- a-InGaZnO4 (cooling rate 270 K/ps), Ga atom (neighbours O at 1.84, 1.90, 1.91, 1.97 and 2.15 Å; nearest metal Zn at 2.93 Å), undefected host, quenched structure no. 3: HSE06 ΔSCF on r²SCAN geometries (remark: not checked against measurements; a learned potential made the glass) XPS chemical shift ΔEb of the Ga 2p level relative to its mean in the defect-free film -0.18 eV
- monoclinic Ga2O3, O-S pair (O_i–S_O), charge 0, on the O site with 3 Ga at 1.84 to 1.94 Å, atom: Ga with 3 O at 1.81 to 1.82 Å and 1 S at 2.25 Å, 2.3 Å from the defect: HSE06 ΔSCF on r²SCAN geometries (remark: such values missed their lab check, which had only other elements) Ga 2p core-level shift relative to the same site in the perfect crystal 0.43 eV, Ga 2p BE shift referenced to the mean over Ga sites in the pristine host 0.47 eV